Simulation summary

We ran SG4 on monoclinic Bi4InAlSe8 (space group #10) (remark: doubtful: the cell and its end members may not have kept one structure) and found that its mixing energy relative to InBi2Se4 and AlBi2Se4 in the Pbam structure is 13.50 meV per atom.